r²SCAN gives Pd5HgP (P4/mmm) a mean imaginary dielectric constant ε₂ due to interband transitions at wavelengths of 800 to 2500 nm of 33.

r²SCAN predicts that Au6Cu6La (Immm, No. 71) has a mean imaginary dielectric constant ε₂ due to interband transitions at wavelengths of 800 to 2500 nm of 55.

r²SCAN predicts that In2Ba2Ge2As (C2/m, No. 12) has a mean imaginary dielectric constant ε₂ due to interband transitions at wavelengths of 800 to 2500 nm of 12.

r²SCAN predicts that Ga8YCa2 (Immm, No. 71) has a mean imaginary dielectric constant ε₂ due to interband transitions at wavelengths of 800 to 2500 nm of 23.

r²SCAN predicts that PtPdLa (Cmcm, No. 63) has a mean imaginary dielectric constant ε₂ due to interband transitions at wavelengths of 800 to 2500 nm of 27.

r²SCAN gives HfLaGe (I4/mmm, No. 139) a mean imaginary dielectric constant ε₂ due to interband transitions at wavelengths of 800 to 2500 nm of 19.

r²SCAN gives SrMgPdSn2 (P4/nmm) a mean imaginary dielectric constant ε₂ due to interband transitions at wavelengths of 800 to 2500 nm of 29.

r²SCAN predicts that TiGeSb (P4/nmm, No. 129) has a mean imaginary dielectric constant ε₂ due to interband transitions at wavelengths of 800 to 2500 nm of 16.

r²SCAN predicts that AlIrLa (Pnma, No. 62) has a mean imaginary dielectric constant ε₂ due to interband transitions at wavelengths of 800 to 2500 nm of 24.

r²SCAN predicts that Ga2Ir4Sr3 (C2/m, No. 12) has a mean imaginary dielectric constant ε₂ due to interband transitions at wavelengths of 800 to 2500 nm of 25.

r²SCAN gives CaRh4B (P6/mmm) a mean imaginary dielectric constant ε₂ due to interband transitions at wavelengths of 800 to 2500 nm of 48.

r²SCAN gives Co2YSiC (Cmcm, No. 63) a mean imaginary dielectric constant ε₂ due to interband transitions at wavelengths of 800 to 2500 nm of 23.

r²SCAN predicts that InZr4PN2 (P-6m2, No. 187) has a mean imaginary dielectric constant ε₂ due to interband transitions at wavelengths of 800 to 2500 nm of 36.

r²SCAN predicts that Zr2Ru5B2P (P4/mbm) has a mean imaginary dielectric constant ε₂ due to interband transitions at wavelengths of 800 to 2500 nm of 14.

r²SCAN gives Y6TeS12 (R-3, No. 148) a mean imaginary dielectric constant ε₂ due to interband transitions at wavelengths of 800 to 2500 nm of 5.4.

r²SCAN gives CuPd7Sb2 (I4/mmm, No. 139) a mean imaginary dielectric constant ε₂ due to interband transitions at wavelengths of 800 to 2500 nm of 32.

r²SCAN gives PdCrAs (P-62m, No. 189) a mean imaginary dielectric constant ε₂ due to interband transitions at wavelengths of 800 to 2500 nm of 20.

r²SCAN predicts that HfSbS (C2/m, No. 12) has a mean imaginary dielectric constant ε₂ due to interband transitions at wavelengths of 800 to 2500 nm of 13.

r²SCAN gives AuSc4CSb (Cmcm, No. 63) a mean imaginary dielectric constant ε₂ due to interband transitions at wavelengths of 800 to 2500 nm of 23.

r²SCAN+rVV10 predicts that Ge2IrTe2Se2 (C2/m) has a mean imaginary dielectric constant ε₂ due to interband transitions at wavelengths of 800 to 2500 nm of 12.

r²SCAN predicts that InIr5Sc2Si2 (P4/mbm, No. 127) has a mean imaginary dielectric constant ε₂ due to interband transitions at wavelengths of 800 to 2500 nm of 31.

r²SCAN+rVV10 gives AlPd5I2 (I4/mmm, No. 139) a mean imaginary dielectric constant ε₂ due to interband transitions at wavelengths of 800 to 2500 nm of 14.

r²SCAN predicts that VCoNi (Cmcm) has a mean imaginary dielectric constant ε₂ due to interband transitions at wavelengths of 800 to 2500 nm of 48.

r²SCAN gives PdAg5 (Immm) a mean imaginary dielectric constant ε₂ due to interband transitions at wavelengths of 800 to 2500 nm of 11.